Mg3Al2N4 (C2/c)
functional: r²SCAN
shortest distance from Mg to its first shell of neighbours: 2.140 Å
longest distance from Mg to its first shell of neighbours: 2.701 Å

ordered Mg2Sn0.5Si0.5O4 (P2/m, No. 10)
functional: GGA-PBE
shortest distance from Mg to its first shell of neighbours: 1.983 Å
longest distance from Mg to its first shell of neighbours: 2.190 Å

LiMg2Sn (Cm, No. 8)
functional: DFT-LDA
shortest distance from Mg to its first shell of neighbours: 3.016 Å
longest distance from Mg to its first shell of neighbours: 3.328 Å